First-principles data

crystal, case, functional, remark, result
amorphous In-Ga-Zn oxide (In:Ga:Zn = 3:2:1), "O atom (bonded to 2 In and 2 Ga; 2.62 Å from the defect) at an O vacancy holding one H (charge -1; as H on metal; the missing O was bonded to 2 In, 1 Ga and 1 Zn; nearest metals Ga at 1.9 Å, Zn at 2.1 Å, In at 2.2 Å, In at 2.4 Å and In at 3.6 Å)", LAK on r²SCAN geometries, "such values missed their lab check; a learned potential made the glass; it may ionize in a larger cell; metals trap two of the electrons, and in HSE06 such forms are almost never as stable as charge +1", ¹⁷O quadrupolar coupling constant C_Q -1.92 MHz
amorphous indium-zinc oxide (1:2 In:Zn), "O atom (bonded to 4 Zn at 1.92 to 2.00 Å), non-defective cell, melt-quench realization 3", r²SCAN, such values missed their lab check; a learned potential made the glass, ¹⁷O quadrupolar coupling constant C_Q 0.61 MHz; ηQ 0.88
amorphous indium gallium zinc oxide with an atomic ratio of In:Ga:Zn = 2:1:3, "O atom (bonded to 2 In and 2 Zn; 3.25 Å from the defect) at an O vacancy (charge +2; the missing O was bonded to 1 In, 1 Ga and 2 Zn; nearest metals Zn at 2.2 Å, Ga at 2.3 Å, Zn at 2.4 Å, In at 2.6 Å and Zn at 3.4 Å)", HSE06 on r²SCAN geometries, such values missed their lab check; a learned potential made the glass, ¹⁷O quadrupolar coupling constant C_Q -2.60 MHz
amorphous indium-zinc oxide (1:5 In:Zn), "O atom (bonded to 1 In and 4 Zn; 4.00 Å from the defect) at interstitial H (charge -1; as H on metal; nearest metals In at 1.8 Å, Zn at 1.8 Å, Zn at 2.8 Å, Zn at 2.9 Å and Zn at 3.0 Å)", r²SCAN, "such values missed their lab check; a learned potential made the glass; usually not the lowest form at this charge; the sign means little, as η is near 1", ¹⁷O quadrupolar coupling constant C_Q -1.44 MHz; ηQ 0.95